Simulation summary

r²SCAN run on CN2Ta2W(010) surface in No. 38, 8.8 Å thick film finished: vacuum work function = 4.30 eV